Calculated properties

Within GGA-PBEsol, an atomically thin sheet of In3Ga3Se4S2 is found to have a ΔE_mix vs. isostructural 2D In3Se2S and 2D Ga3Se2S of 13.65 meV per atom.